formula & symmetry & theory & result & measured \\
\hline
NaBeN & Cmce & DFT-r2SCAN & ε(0) 9 & - \\
MgNb$_2$O$_6$ & P$\bar{3}$ & DFT-r2SCAN & theoretical density 4.85 g/cm^3; energy relative to competing phases 90 meV/atom; cohesive energy 6.42 eV/atom & MgNb2O6 (magnocolumbite, Pbcn): density 4.99 g/cm³ \\
PaRuSn & Pnma & DFT-r2SCAN & theoretical density 11.29 g/cm^3; cohesive energy 5.85 eV/atom; density of states at the Fermi level 0.891 per eV per atom & - \\
CsCu$_2$O(OH) & Cm & r2SCAN+rVV10 & magnetic moment 0.0 μ_B/atom & - \\
CaAl$_2$O(BO$_3$)$_2$ & R32 & at 0 K, PBEsol & maximum clamped Pockels coefficient r^S 1.39 pm/V; maximum n³r (clamped) 5.8 pm/V; maximum ratio of clamped n³r to the dielectric constant in the field direction 0.98 pm/V & - \\
CsBr$_2$Cl & P2/m & r2SCAN+rVV10 & formation energy per atom -1.2 eV/atom & - \\
LaRuN$_2$ & P4/mmm & DFT-r2SCAN & formation energy per atom -0.8 eV/atom & - \\
LiAsP2O7 & P1 & DD-r2SCANH with spin-orbit coupling & theoretical band-gap energy 7.6 eV & - \\
NiIn$_2$ & I4/mcm & DFT-r2SCAN & V/N 19 Å^3/atom & - \\
SiHBr & Pmmn & the Bethe-Salpeter equation (on r2SCAN's bands) & BSE binding energy of the lowest singlet exciton 0.987 eV; energy of the first bright exciton relative to the lowest singlet exciton 2 meV; total oscillator strength f$_{tot}$ of the first bright exciton 2.44 per nm³; oscillator strength of the first bright exciton along its strongest polarization direction 7.3 per nm³; ΔE$_{ST}$ 218.5 meV & - \\
BaIr$_3$Ga$_2$ & P6/mmm & DFT-r2SCAN & theoretical density 12.86 g/cm^3; cohesive energy 5.34 eV/atom; density of states at the Fermi level 0.50 per eV per atom & - \\
NaMn$_2$SbSe & I4mm & r2SCAN+rVV10 & highest magnetic moment on any atom 4.01 Bohr magnetons; J$_s$ 0.00 T; energy change from FM to the most stable non-FM ordering -395 meV per magnetic atom & - \\